Crystal; Case; Theory; Remark; Fermi energy, from the orthorhombic Hf₀.₅Zr₀.₅O₂ VBM, at which charge states +1 and 0 are equally stable [eV]
an O vacancy near the interface of orthorhombic Hf0.5Zr0.5O2(100) on amorphous SiO2; 0.6 Å into the amorphous SiO2 from interface 1, at a site bonded to 1 Hf + 1 Si; HISS; "one site in one model; a metastable level in HSE06; the same calculation in HSE06 missed its lab check"; 3.52